Relaxed structures from a DFT study of these cases:
- tricarbonyl(trimethylenemethane)ruthenium adsorbed on a full inhibitor layer of 1-hexene (bound by BuCHCH2 → C6H11* + ½ H2; 4.4 per nm²) on bare Ru(0001)
- the reaction Ru(tmm)(CO)3 → Ru(tmm)(CO)2* + CO* (Ru(tmm)(CO)3 = tricarbonyl(trimethylenemethane)ruthenium) at a full inhibitor layer of 1-hexene (bound by BuCHCH2 → C6H11* + ½ H2; 4.4 per nm²) on bare Ru(0001)
- the reaction Ru(tmm)(CO)3 → C7H5O3Ru* + H* (by C-H scission; Ru(tmm)(CO)3 = tricarbonyl(trimethylenemethane)ruthenium) at a full inhibitor layer of 1-hexene (bound by BuCHCH2 → C6H11* + ½ H2; 4.4 per nm²) on bare Ru(0001)
- tricarbonyl(trimethylenemethane)ruthenium adsorbed on a full inhibitor layer of 1-hexene (bound by BuCHCH2 → C6H11* + ½ H2; 4.4 per nm²), less one molecule per cell, on bare Ru(0001)
- the reaction Ru(tmm)(CO)3 → C7H5O3Ru* + H* (by C-H scission; Ru(tmm)(CO)3 = tricarbonyl(trimethylenemethane)ruthenium) at a full inhibitor layer of 1-hexene (bound by BuCHCH2 → C6H11* + ½ H2; 4.4 per nm²), less one molecule per cell, on bare Ru(0001)
- the reaction Ru(tmm)(CO)3 → Ru(tmm)(CO)2* + CO* (Ru(tmm)(CO)3 = tricarbonyl(trimethylenemethane)ruthenium) at a full inhibitor layer of 1-hexene (bound by BuCHCH2 → C6H11* + ½ H2; 4.4 per nm²), less one molecule per cell, on bare Ru(0001)

They can include metastable forms and reference structures, such as a clean host or a free molecule. Learned potentials proposed many of the starting structures, and made any amorphous part.

A slab (C49H83O3Ru101), relaxed in r2SCAN+rVV10 with the first 50 atoms held:
236
Lattice="13.485 0 0 -6.7425 11.6784 0 0 0 30" pbc="T T F"
Ru 0 1.557 6
Ru 2.697 1.557 6
Ru 5.394 1.557 6
Ru 8.091 1.557 6
Ru 10.788 1.557 6
Ru -1.349 3.893 6
Ru 1.348 3.893 6
Ru 4.045 3.893 6
Ru 6.742 3.893 6
Ru 9.439 3.893 6
Ru -2.697 6.229 6
Ru 0 6.229 6
Ru 2.697 6.229 6
Ru 5.394 6.229 6
Ru 8.091 6.229 6
Ru -4.046 8.564 6
Ru -1.349 8.564 6
Ru 1.348 8.564 6
Ru 4.045 8.564 6
Ru 6.742 8.564 6
Ru -5.394 10.9 6
Ru -2.697 10.9 6
Ru 0 10.9 6
Ru 2.697 10.9 6
Ru 5.394 10.9 6
Ru 1.348 0.779 8.126
Ru 4.045 0.779 8.126
Ru 6.742 0.779 8.126
Ru 9.439 0.779 8.126
Ru 12.136 0.779 8.126
Ru 0 3.114 8.126
Ru 2.697 3.114 8.126
Ru 5.394 3.114 8.126
Ru 8.091 3.114 8.126
Ru 10.788 3.114 8.126
Ru -1.349 5.45 8.126
Ru 1.348 5.45 8.126
Ru 4.045 5.45 8.126
Ru 6.742 5.45 8.126
Ru 9.439 5.45 8.126
Ru -2.697 7.786 8.126
Ru 0 7.786 8.126
Ru 2.697 7.786 8.126
Ru 5.394 7.786 8.126
Ru 8.091 7.786 8.126
Ru -4.046 10.121 8.126
Ru -1.349 10.121 8.126
Ru 1.348 10.121 8.126
Ru 4.045 10.121 8.126
Ru 6.742 10.121 8.126
Ru 2.711 1.558 10.204
Ru 5.382 1.556 10.231
Ru -1.351 3.884 10.242
Ru 1.332 3.89 10.243
Ru 6.737 3.889 10.249
Ru -2.701 6.224 10.185
Ru 2.705 6.224 10.188
Ru 5.383 6.23 10.248
Ru -4.028 8.561 10.234
Ru -1.354 8.551 10.247
Ru -5.392 10.912 10.24
Ru -2.704 10.92 10.235
Ru 2.7 10.91 10.233
Ru 8.081 1.55 10.274
Ru -0.004 1.55 10.263
Ru 10.775 1.556 10.251
Ru 4.052 3.9 10.269
Ru 9.43 3.899 10.256
Ru 0.01 6.237 10.262
Ru 8.119 6.232 10.267
Ru 1.362 8.558 10.272
Ru 4.03 8.557 10.252
Ru 6.74 8.572 10.26
Ru 0.002 10.913 10.259
Ru 5.386 10.902 10.256
Ru 6.759 0.789 12.333
Ru 9.427 0.817 12.304
Ru 0.003 3.14 12.285
Ru 2.649 3.093 12.264
Ru 8.113 3.123 12.299
Ru 10.755 3.08 12.29
Ru -1.344 5.424 12.3
Ru 4.028 5.441 12.319
Ru 6.749 5.444 12.304
Ru -0.002 7.786 12.289
Ru 8.028 7.772 12.316
Ru -1.356 10.096 12.289
Ru 4.018 10.131 12.314
Ru 6.737 10.158 12.297
Ru 1.351 0.775 12.357
Ru 3.983 0.785 12.372
Ru 12.126 0.816 12.391
Ru 5.396 3.14 12.36
Ru 1.315 5.431 12.356
Ru 9.438 5.415 12.392
Ru 5.43 7.803 12.37
Ru -4.035 10.114 12.373
Ru 1.326 10.11 12.379
Ru -2.691 7.836 12.464
Ru 2.702 7.832 12.474
C 5.266 1.534 13.763
C 2.64 6.246 13.765
C -2.682 6.269 13.751
C 0.116 0.209 13.864
C 6.858 7.151 13.86
C -2.76 9.278 13.882
C 2.599 9.262 13.896
H 6.217 0.916 14.111
H 3.64 5.689 14.098
H -1.622 5.777 14.052
H 6.858 6.047 14.189
H -1.803 9.84 14.203
H 3.5 9.837 14.288
H 6.844 10.817 14.251
C 5.163 2.731 14.533
C 1.532 5.776 14.528
C 1.377 9.568 14.548
C 12.705 1.051 14.571
C 9.811 5.713 14.599
C 5.942 7.897 14.627
C -3.887 9.709 14.614
H -0.476 2.096 14.683
H 0.678 8.733 14.662
H 4.156 3.045 14.811
H -4.672 8.971 14.782
H 6.14 8.96 14.752
H 2.139 3.754 14.923
H 0.81 6.528 14.854
H 10.817 3.869 15.035
H 9.033 6.386 14.955
H 7.167 2.659 15.28
H 1.76 11.528 15.331
H 6.419 4.242 15.381
C 1.583 4.562 15.42
H -2.951 11.43 15.443
C 6.222 3.172 15.51
H 0.56 4.181 15.544
H 4.677 11.266 15.476
H -4.696 11.474 15.515
C 10.2 4.616 15.557
H 5.105 6.215 15.639
C 1.235 10.61 15.622
C -3.834 10.81 15.632
C 11.876 0.553 15.725
C 5.135 7.307 15.744
H 4.095 7.656 15.7
H 0.173 10.869 15.706
H 11.053 1.25 15.924
H 9.315 4.085 15.925
H -1.682 5.836 16.311
H 4.788 1.065 16.627
H -2.482 8.615 16.598
H 3.236 5.148 16.672
C -2.484 5.208 16.724
C 2.19 4.84 16.794
H 1.684 7.981 16.807
H 6.753 11.291 16.786
C 12.755 0.402 16.973
H 6.485 0.886 17.012
C 5.812 2.916 16.964
C 1.747 10.125 16.985
H 2.844 10.085 16.961
H -0.15 1.323 17.118
H -1.224 3.506 17.063
H 6.808 7.443 17.105
C 5.735 7.68 17.102
C -3.812 10.245 17.057
H 4.9 3.486 17.183
H 0.141 8.699 17.216
H 5.665 8.768 17.239
H -4.711 9.633 17.213
H -1.687 10.04 17.24
C 5.582 1.444 17.278
H 2.675 2.804 17.309
H 1.678 5.696 17.251
H -3.124 5.89 17.3
C 1.216 8.761 17.418
C -2.575 9.405 17.353
H 6.591 3.318 17.621
C 2.108 3.643 17.733
C -1.86 4.178 17.653
H 1.486 10.875 17.741
O 8.784 1.815 17.766
H 1.068 3.304 17.785
H -3.876 11.072 17.775
H 10.844 3.55 18.09
H 4.63 10.871 18.098
H 5.236 5.892 18.173
H 3.967 7.094 18.175
C 11.99 0.086 18.25
H -0.265 5.472 18.335
C 5.052 6.97 18.263
H 11.291 0.903 18.461
C 5.22 1.178 18.732
C -2.595 8.781 18.741
C 8.734 2.225 18.834
C -1.043 4.831 18.759
H 5.086 0.11 18.92
H -3.463 8.123 18.856
H -1.699 8.185 18.929
C 1.474 8.492 18.895
H 4.29 1.683 19.005
H 8.443 5.308 19.016
C 2.607 3.967 19.135
H 3.663 4.252 19.124
H 2.535 8.607 19.136
H 1.176 7.482 19.185
H 6.861 10.72 19.251
H 5.999 1.539 19.406
H -0.558 4.096 19.403
H -1.674 5.463 19.389
C 6.178 11.553 19.437
H 0.919 9.196 19.521
H -2.659 9.545 19.521
H 0.042 0.766 19.619
H 6.332 4.181 19.588
H 2.047 4.805 19.558
C 5.521 7.47 19.621
H 6.604 7.363 19.729
H 5.282 8.53 19.747
H 2.499 3.117 19.812
C 8.791 5.117 20.026
H 9.703 5.622 20.319
H 5.05 6.92 20.438
H 5.625 11.338 20.353
Ru 8.713 2.95 20.604
C 6.726 4.004 20.58
C 10.573 2.672 20.952
C 7.83 4.789 21.033
O 11.679 2.525 21.203
H 6.022 3.619 21.308
C 8.097 1.361 21.474
O 7.688 0.428 21.995
C 8.379 4.392 22.291
H 9.287 4.868 22.639
H 7.71 4.022 23.058

A slab (C49H83O3Ru101), relaxed in r2SCAN+rVV10 with the first 50 atoms held:
236
Lattice="13.485 0 0 -6.7425 11.6784 0 0 0 30" pbc="T T F"
Ru 0 1.557 6
Ru 2.697 1.557 6
Ru 5.394 1.557 6
Ru 8.091 1.557 6
Ru 10.788 1.557 6
Ru -1.349 3.893 6
Ru 1.348 3.893 6
Ru 4.045 3.893 6
Ru 6.742 3.893 6
Ru 9.439 3.893 6
Ru -2.697 6.229 6
Ru 0 6.229 6
Ru 2.697 6.229 6
Ru 5.394 6.229 6
Ru 8.091 6.229 6
Ru -4.046 8.564 6
Ru -1.349 8.564 6
Ru 1.348 8.564 6
Ru 4.045 8.564 6
Ru 6.742 8.564 6
Ru -5.394 10.9 6
Ru -2.697 10.9 6
Ru 0 10.9 6
Ru 2.697 10.9 6
Ru 5.394 10.9 6
Ru 1.348 0.779 8.126
Ru 4.045 0.779 8.126
Ru 6.742 0.779 8.126
Ru 9.439 0.779 8.126
Ru 12.136 0.779 8.126
Ru 0 3.114 8.126
Ru 2.697 3.114 8.126
Ru 5.394 3.114 8.126
Ru 8.091 3.114 8.126
Ru 10.788 3.114 8.126
Ru -1.349 5.45 8.126
Ru 1.348 5.45 8.126
Ru 4.045 5.45 8.126
Ru 6.742 5.45 8.126
Ru 9.439 5.45 8.126
Ru -2.697 7.786 8.126
Ru 0 7.786 8.126
Ru 2.697 7.786 8.126
Ru 5.394 7.786 8.126
Ru 8.091 7.786 8.126
Ru -4.046 10.121 8.126
Ru -1.349 10.121 8.126
Ru 1.348 10.121 8.126
Ru 4.045 10.121 8.126
Ru 6.742 10.121 8.126
Ru 2.712 1.558 10.203
Ru 5.382 1.557 10.232
Ru -1.349 3.884 10.242
Ru 1.333 3.89 10.245
Ru 6.737 3.89 10.248
Ru -2.7 6.225 10.183
Ru 2.705 6.225 10.19
Ru 5.382 6.23 10.25
Ru -4.025 8.561 10.237
Ru -5.39 10.91 10.243
Ru -2.703 10.918 10.237
Ru 2.698 10.91 10.234
Ru -0.004 1.549 10.262
Ru 8.08 1.55 10.274
Ru 10.774 1.554 10.25
Ru 4.053 3.901 10.271
Ru 9.43 3.898 10.254
Ru 0.012 6.237 10.259
Ru 8.117 6.234 10.264
Ru -1.354 8.55 10.251
Ru 1.36 8.558 10.269
Ru 4.032 8.555 10.25
Ru 6.74 8.574 10.262
Ru 0 10.913 10.261
Ru 5.39 10.903 10.25
Ru 6.755 0.792 12.335
Ru 9.425 0.822 12.303
Ru 0.007 3.137 12.285
Ru 2.651 3.095 12.264
Ru 8.111 3.123 12.296
Ru 10.754 3.081 12.285
Ru -1.341 5.426 12.297
Ru 4.026 5.445 12.323
Ru 6.75 5.444 12.304
Ru -0.003 7.784 12.29
Ru 8.028 7.774 12.317
Ru -1.353 10.091 12.295
Ru 4.026 10.132 12.312
Ru 6.738 10.158 12.296
Ru 1.351 0.775 12.354
Ru 3.982 0.782 12.367
Ru 12.13 0.817 12.388
Ru 5.392 3.143 12.363
Ru 1.318 5.432 12.359
Ru 9.437 5.418 12.379
Ru 5.432 7.803 12.371
Ru -4.03 10.109 12.375
Ru 1.33 10.122 12.377
Ru -2.691 7.83 12.477
Ru 2.693 7.842 12.475
C 5.255 1.533 13.766
C -2.685 6.249 13.753
C 2.638 6.265 13.766
C 0.122 0.258 13.886
C 6.861 7.157 13.866
C -2.755 9.271 13.897
C 2.632 9.289 13.875
H -1.628 5.753 14.049
H 6.209 0.932 14.121
H 3.636 5.711 14.105
H 6.858 6.056 14.2
H -1.785 9.82 14.206
H 3.582 9.859 14.21
H 6.851 10.899 14.327
C 12.708 1.152 14.531
C 5.11 2.726 14.534
C 1.526 5.808 14.527
H -0.453 2.199 14.599
C 9.796 5.669 14.572
C 5.95 7.914 14.627
C -3.863 9.727 14.636
C 1.482 9.705 14.587
H 6.152 8.979 14.736
H 4.089 3.017 14.778
H 0.799 6.567 14.829
H 0.726 8.943 14.786
H -4.671 9.017 14.808
H 9.02 6.335 14.95
H 10.892 3.88 14.979
H 2.251 3.859 15.052
H 2.164 11.635 15.192
H 2.302 0.015 15.259
H 7.068 2.653 15.392
H 6.353 4.254 15.375
C 6.125 3.195 15.545
H 0.592 4.158 15.503
C 10.111 4.493 15.458
C 1.583 4.629 15.46
H 4.761 11.382 15.547
H 9.232 3.848 15.553
C 1.526 10.831 15.582
C -3.796 10.877 15.604
H -2.778 11.282 15.597
C 11.863 0.729 15.703
H 5.115 6.254 15.683
H 4.089 7.684 15.678
H 0.524 11.26 15.693
H 10.974 1.366 15.787
C 5.132 7.349 15.751
H -0.881 5.411 16.305
H -1.96 6.79 16.302
H 4.535 1.203 16.715
H 3.076 5.326 16.844
H 3.036 9.941 16.842
H 0.103 0.182 16.858
C 10.58 4.932 16.852
C 2.024 5.02 16.871
C -1.708 5.877 16.852
C 12.69 0.796 16.991
C 5.633 3.018 16.985
H -5.231 10.073 16.992
C 2.035 10.379 16.955
C -4.211 10.482 17.021
H 6.226 0.958 17.098
H -0.435 1.823 17.133
H 4.72 3.612 17.129
C 5.701 7.779 17.106
H 1.123 8.432 17.107
H -3.266 8.548 17.109
H 1.461 5.906 17.194
H 6.77 7.532 17.151
H 5.641 8.874 17.186
C 5.349 1.566 17.35
H 10.829 4.039 17.44
H 9.746 5.419 17.374
O 8.683 2.14 17.547
H 2.342 2.999 17.55
H 0.094 9.751 17.633
H 2.157 11.263 17.591
H -4.265 11.388 17.639
H 6.38 3.438 17.667
C 1.126 9.379 17.66
C -3.294 9.473 17.697
H -2.268 9.863 17.698
H 0.763 3.652 17.936
C 1.829 3.908 17.892
H 3.892 7.27 18.144
H 4.765 11.034 18.065
C 11.954 0.34 18.244
H 5.147 6.059 18.266
C -1.256 6.234 18.261
H -0.46 6.982 18.251
C 4.972 7.143 18.282
H 11.115 1.016 18.445
C 8.708 2.569 18.609
C 4.988 1.359 18.814
H -0.887 5.356 18.796
H -2.088 6.646 18.838
H 7.925 5.58 18.929
H 4.739 0.315 19.018
H 4.125 1.968 19.099
H -4.733 8.716 19.133
C 1.548 9.14 19.104
C -3.74 9.175 19.123
H 2.583 8.793 19.158
C 2.317 4.299 19.28
H 3.391 4.507 19.275
H 6.921 11.208 19.297
C 12.875 0.27 19.455
H 5.819 1.636 19.468
H -0.127 1.234 19.637
H 1.81 5.204 19.627
C 5.392 7.721 19.626
H 0.921 8.392 19.595
H -3.052 8.501 19.636
H 5.178 8.792 19.671
H -3.801 10.095 19.711
H 1.483 10.063 19.686
H 6.146 4.117 19.768
H 6.464 7.593 19.794
C 8.456 5.442 19.865
H 2.131 3.511 20.013
H 9.31 6.088 20.027
Ru 8.823 3.291 20.376
C 10.734 3.344 20.408
H 5.59 11.671 20.362
O -1.609 3.403 20.455
H 4.867 7.238 20.453
C 6.709 4.001 20.685
C 7.727 4.954 20.996
C 8.636 1.614 21.283
H 6.195 3.498 21.496
O 8.494 0.624 21.837
C 8.522 4.643 22.142
H 9.382 5.262 22.365
H 8.049 4.16 22.989

A slab (C42H77Ru100), relaxed in r2SCAN+rVV10 with the first 50 atoms held:
219
Lattice="13.485 0 0 -6.7425 11.6784 0 0 0 27.5" pbc="T T F"
Ru 0 1.557 6
Ru 2.697 1.557 6
Ru 5.394 1.557 6
Ru 8.091 1.557 6
Ru 10.788 1.557 6
Ru -1.349 3.893 6
Ru 1.348 3.893 6
Ru 4.045 3.893 6
Ru 6.742 3.893 6
Ru 9.439 3.893 6
Ru -2.697 6.229 6
Ru 0 6.229 6
Ru 2.697 6.229 6
Ru 5.394 6.229 6
Ru 8.091 6.229 6
Ru -4.046 8.564 6
Ru -1.349 8.564 6
Ru 1.348 8.564 6
Ru 4.045 8.564 6
Ru 6.742 8.564 6
Ru -5.394 10.9 6
Ru -2.697 10.9 6
Ru 0 10.9 6
Ru 2.697 10.9 6
Ru 5.394 10.9 6
Ru 1.348 0.779 8.126
Ru 4.045 0.779 8.126
Ru 6.742 0.779 8.126
Ru 9.439 0.779 8.126
Ru 12.136 0.779 8.126
Ru 0 3.114 8.126
Ru 2.697 3.114 8.126
Ru 5.394 3.114 8.126
Ru 8.091 3.114 8.126
Ru 10.788 3.114 8.126
Ru -1.349 5.45 8.126
Ru 1.348 5.45 8.126
Ru 4.045 5.45 8.126
Ru 6.742 5.45 8.126
Ru 9.439 5.45 8.126
Ru -2.697 7.786 8.126
Ru 0 7.786 8.126
Ru 2.697 7.786 8.126
Ru 5.394 7.786 8.126
Ru 8.091 7.786 8.126
Ru -4.046 10.121 8.126
Ru -1.349 10.121 8.126
Ru 1.348 10.121 8.126
Ru 4.045 10.121 8.126
Ru 6.742 10.121 8.126
Ru 2.711 1.558 10.204
Ru 5.382 1.556 10.231
Ru -1.351 3.885 10.243
Ru 1.332 3.889 10.241
Ru 6.736 3.889 10.248
Ru -2.7 6.225 10.184
Ru 2.705 6.223 10.187
Ru 5.382 6.23 10.249
Ru -4.027 8.561 10.237
Ru -1.356 8.551 10.249
Ru -5.391 10.912 10.241
Ru -2.705 10.92 10.237
Ru 2.7 10.909 10.233
Ru -0.003 1.55 10.264
Ru 8.081 1.55 10.273
Ru 10.775 1.556 10.252
Ru 4.052 3.9 10.269
Ru 9.43 3.899 10.255
Ru 0.009 6.238 10.26
Ru 8.118 6.234 10.265
Ru 1.362 8.558 10.27
Ru 4.03 8.557 10.253
Ru 6.739 8.571 10.26
Ru 0.002 10.913 10.257
Ru 5.386 10.902 10.257
Ru 6.759 0.79 12.332
Ru 9.427 0.817 12.303
Ru 0.003 3.141 12.285
Ru 2.647 3.091 12.263
Ru 8.113 3.123 12.296
Ru 10.756 3.079 12.289
Ru -1.344 5.423 12.301
Ru 1.312 5.431 12.35
Ru 4.023 5.44 12.319
Ru 6.749 5.447 12.303
Ru -0.003 7.786 12.288
Ru 8.028 7.773 12.318
Ru -1.356 10.096 12.289
Ru 4.016 10.128 12.315
Ru 6.738 10.157 12.299
Ru 1.35 0.778 12.36
Ru 3.989 0.79 12.374
Ru 12.122 0.809 12.391
Ru 5.394 3.141 12.361
Ru 9.437 5.42 12.382
Ru 5.428 7.801 12.371
Ru -4.03 10.117 12.375
Ru 1.326 10.109 12.379
Ru -2.691 7.833 12.479
Ru 2.699 7.827 12.474
C 0.113 0.18 13.85
C 5.28 1.54 13.767
C 2.624 6.242 13.77
C -2.683 6.255 13.762
C 6.858 7.145 13.858
C -2.747 9.29 13.883
C 2.596 9.255 13.894
H 6.239 0.924 14.107
H 3.614 5.677 14.103
H -1.629 5.754 14.061
H 6.864 6.035 14.177
H -1.776 9.846 14.189
H 6.859 10.771 14.212
H 3.501 9.82 14.288
C 5.178 2.734 14.542
C 1.504 5.778 14.521
C 1.374 9.572 14.541
C 12.682 0.973 14.585
C 9.792 5.683 14.58
C 5.934 7.87 14.635
C -3.857 9.755 14.62
H -0.53 2.02 14.736
H 0.672 8.741 14.667
H 4.174 3.038 14.837
H 0.785 6.534 14.844
H 6.124 8.932 14.782
H -4.65 9.032 14.815
H 2.135 3.768 14.919
H 10.747 3.794 14.922
H 9.023 6.355 14.958
H 7.214 2.748 15.199
H 6.398 4.292 15.338
H 1.773 11.534 15.302
H 0.503 4.136 15.428
C 1.521 4.548 15.392
H 4.734 11.094 15.436
H -2.894 11.493 15.4
C 6.258 3.214 15.479
C 10.114 4.512 15.47
H -4.638 11.548 15.485
H 5.04 6.169 15.567
C 1.252 10.619 15.613
C -3.779 10.882 15.611
C 11.871 0.399 15.717
H 9.197 3.973 15.733
C 5.123 7.249 15.733
H 4.099 7.647 15.725
H 0.194 10.884 15.722
H 11.006 1.04 15.925
H -1.747 5.528 16.458
H -2.432 8.699 16.635
H 5.329 0.91 16.654
C -2.64 4.954 16.741
C 2.014 4.792 16.816
H 3.04 5.179 16.785
H 1.701 7.995 16.806
H 6.809 11.228 16.757
H 2.892 10.078 16.904
C 12.746 0.263 16.969
C 5.941 2.947 16.954
C 1.799 10.139 16.964
C -3.746 10.353 17.05
H 7.002 1.102 17.141
H -1.575 3.121 17.05
H 6.801 7.174 17.089
C 5.756 7.512 17.102
H -0.241 1.221 17.165
H 2.57 2.749 17.192
H 4.947 3.354 17.184
H 0.178 8.737 17.245
H -4.646 9.75 17.231
H -1.62 10.14 17.216
C 5.987 1.472 17.325
H 1.407 5.578 17.287
H 10.209 5.647 17.306
H 5.788 8.595 17.283
C 1.258 8.786 17.422
C -2.511 9.517 17.361
H 6.652 3.5 17.581
C 11.257 3.787 17.627
H 0.935 3.148 17.673
C 1.963 3.529 17.668
H 1.576 10.899 17.724
H -3.799 11.201 17.745
H 10.371 3.195 17.884
H 4.764 10.543 18.037
H 5.098 5.737 18.108
H 3.935 7.045 18.142
C 5.004 6.822 18.233
C 5.258 11.504 18.222
H 11.198 0.54 18.439
H -0.624 4.823 18.651
C 5.594 1.207 18.771
C -2.524 8.947 18.772
C -1.515 4.237 18.894
H -3.39 8.296 18.916
C 1.545 8.523 18.895
H 5.681 0.148 19.024
H 4.56 1.511 18.956
H -1.628 8.358 18.98
C 2.43 3.759 19.098
H 3.464 4.114 19.122
H 2.609 8.646 19.117
H 1.26 7.51 19.191
H 6.977 10.645 19.225
C 6.189 11.378 19.42
H 6.23 1.769 19.461
H -1.198 3.389 19.505
H -2.166 4.867 19.505
H 0.996 9.224 19.529
H -2.583 9.742 19.519
H -0.065 0.655 19.636
H 1.812 4.513 19.592
C 5.499 7.227 19.613
H 2.377 2.844 19.691
H 6.558 6.989 19.74
H 5.387 8.304 19.767
H 5.656 11.065 20.32
H 4.945 6.718 20.404

A slab (C42H77Ru100), relaxed in r2SCAN+rVV10 with the first 50 atoms held:
219
Lattice="13.485 0 0 -6.7425 11.6784 0 0 0 27.5" pbc="T T F"
Ru 0 1.557 6
Ru 2.697 1.557 6
Ru 5.394 1.557 6
Ru 8.091 1.557 6
Ru 10.788 1.557 6
Ru -1.349 3.893 6
Ru 1.348 3.893 6
Ru 4.045 3.893 6
Ru 6.742 3.893 6
Ru 9.439 3.893 6
Ru -2.697 6.229 6
Ru 0 6.229 6
Ru 2.697 6.229 6
Ru 5.394 6.229 6
Ru 8.091 6.229 6
Ru -4.046 8.564 6
Ru -1.349 8.564 6
Ru 1.348 8.564 6
Ru 4.045 8.564 6
Ru 6.742 8.564 6
Ru -5.394 10.9 6
Ru -2.697 10.9 6
Ru 0 10.9 6
Ru 2.697 10.9 6
Ru 5.394 10.9 6
Ru 1.348 0.779 8.126
Ru 4.045 0.779 8.126
Ru 6.742 0.779 8.126
Ru 9.439 0.779 8.126
Ru 12.136 0.779 8.126
Ru 0 3.114 8.126
Ru 2.697 3.114 8.126
Ru 5.394 3.114 8.126
Ru 8.091 3.114 8.126
Ru 10.788 3.114 8.126
Ru -1.349 5.45 8.126
Ru 1.348 5.45 8.126
Ru 4.045 5.45 8.126
Ru 6.742 5.45 8.126
Ru 9.439 5.45 8.126
Ru -2.697 7.786 8.126
Ru 0 7.786 8.126
Ru 2.697 7.786 8.126
Ru 5.394 7.786 8.126
Ru 8.091 7.786 8.126
Ru -4.046 10.121 8.126
Ru -1.349 10.121 8.126
Ru 1.348 10.121 8.126
Ru 4.045 10.121 8.126
Ru 6.742 10.121 8.126
Ru 5.396 1.548 10.248
Ru 2.712 1.566 10.222
Ru 10.779 1.555 10.246
Ru -1.346 3.884 10.246
Ru 1.339 3.884 10.244
Ru -2.702 6.229 10.183
Ru 2.707 6.221 10.197
Ru -4.03 8.553 10.238
Ru 4.033 8.564 10.242
Ru -5.385 10.907 10.246
Ru -2.699 10.895 10.205
Ru -0.004 10.918 10.238
Ru 2.7 10.914 10.232
Ru 5.392 10.906 10.243
Ru -0.002 1.558 10.261
Ru 8.082 1.561 10.261
Ru 4.04 3.916 10.264
Ru 6.748 3.902 10.253
Ru 9.431 3.896 10.256
Ru 0.011 6.234 10.258
Ru 5.366 6.225 10.266
Ru 8.109 6.236 10.266
Ru -1.346 8.558 10.258
Ru 1.359 8.559 10.264
Ru 6.738 8.571 10.266
Ru 1.323 0.756 12.322
Ru 4.034 0.819 12.319
Ru 6.78 0.785 12.295
Ru 9.424 0.834 12.296
Ru -0.001 3.146 12.29
Ru 5.425 3.093 12.318
Ru 8.086 3.103 12.295
Ru 10.768 3.088 12.283
Ru -1.365 5.431 12.288
Ru 6.732 5.448 12.314
Ru 3.996 5.477 12.338
Ru -0.003 7.768 12.301
Ru 8.017 7.774 12.327
Ru -1.355 10.146 12.304
Ru 4.028 10.142 12.306
Ru 6.741 10.16 12.291
Ru 12.145 0.83 12.403
Ru 2.696 3.11 12.389
Ru 1.297 5.449 12.356
Ru 9.427 5.428 12.377
Ru 5.419 7.8 12.371
Ru -4.038 10.115 12.365
Ru 1.324 10.152 12.362
Ru -2.692 7.833 12.471
Ru 2.704 7.87 12.465
C 4.074 2.157 13.812
C -2.723 6.272 13.778
C 2.444 6.388 13.845
C 0.145 0.281 13.897
C 6.827 7.166 13.879
C -2.725 9.303 13.853
C 2.637 9.356 13.853
H 5.126 2.64 14.089
H -1.716 5.736 14.077
H -1.75 9.885 14.146
H 6.797 6.072 14.23
H 3.602 9.92 14.177
H 3.271 5.839 14.363
C 1.117 6.237 14.365
H 0.514 7.176 14.382
H 6.865 10.935 14.355
C 12.753 1.206 14.528
H -0.394 2.253 14.576
C 9.704 5.745 14.567
C 5.934 7.972 14.615
C -3.8 9.741 14.645
C 1.499 9.822 14.56
C 3.15 2.66 14.731
H 6.186 9.029 14.699
H 0.736 9.086 14.818
H 8.939 6.45 14.885
H -4.587 9.016 14.853
H 2.268 2.065 14.96
H 10.72 3.945 15.13
H 8.988 0.067 15.151
H -2.879 11.536 15.339
H 4.502 4.143 15.45
H 1.136 4.353 15.378
H 9 3.942 15.481
C 9.895 4.577 15.495
H -0.385 5.199 15.476
C 0.701 5.347 15.509
C 1.52 10.996 15.497
H 0.54 11.49 15.468
H 4.022 7.866 15.569
H 4.789 11.476 15.577
C 11.928 0.81 15.724
H 4.988 6.404 15.727
C 5.044 7.499 15.728
C -3.655 10.834 15.662
H -4.585 11.409 15.729
H 11.064 1.476 15.834
C 3.651 3.561 15.825
H 2.902 4.276 16.165
H -1.985 8.686 16.4
H 4.875 2.012 16.698
H -1.184 10.217 16.708
H 0.167 0.188 16.85
C 10.168 5.028 16.933
C 1.072 5.933 16.872
H 2.143 6.176 16.891
C 1.833 10.571 16.933
C 12.789 0.854 16.99
C 4.105 2.722 17.027
H -2.445 5.696 16.95
H 0.546 6.888 17.008
H 5.671 9.09 17.039
H 2.88 10.248 16.995
C -3.304 10.265 17.045
H -0.28 1.864 17.108
C 5.54 7.999 17.087
C -1.962 9.541 17.087
H 1.228 9.692 17.192
H 9.32 5.628 17.288
H 6.534 7.583 17.292
H 3.262 2.116 17.384
H -4.098 9.58 17.372
H 11.296 3.313 17.553
H 8.896 0.884 17.668
H 9.568 3.148 17.778
H 5.462 4.199 17.793
H -3.288 11.09 17.769
C 8.311 -0.001 17.945
H 7.257 0.297 17.871
C 10.4 3.855 17.877
H 1.296 4.055 17.892
H -0.323 4.717 17.959
C 0.736 4.991 18.021
H 3.604 8.09 18.012
H 4.907 11.121 18.133
C 4.643 3.574 18.168
C 4.588 7.657 18.227
C 12.05 0.455 18.258
H 4.442 6.571 18.256
H 11.183 1.108 18.398
H 3.858 4.265 18.499
H -0.622 8.57 18.5
C -1.595 9.066 18.486
H -2.335 8.355 18.864
H 5.947 2.084 19.047
H -1.551 9.904 19.187
C 5.126 2.74 19.346
C 10.546 4.275 19.333
C 1.039 5.59 19.387
C 1.887 11.263 19.374
H -6.423 11.522 19.374
C 12.945 0.511 19.487
H -2.127 4.998 19.456
H 2.096 5.853 19.474
H 0.46 6.503 19.548
H 2.935 10.973 19.474
H -0.154 1.523 19.636
C 5.086 8.148 19.579
H 5.216 9.233 19.578
H 4.323 2.109 19.734
H 9.629 4.747 19.695
H 1.278 10.406 19.674
H 6.053 7.702 19.826
H 10.76 3.421 19.978
H 8.438 0.394 20.082
H 5.482 3.368 20.165
H 0.798 4.895 20.194
H 12.412 0.219 20.393
H 4.387 7.898 20.38
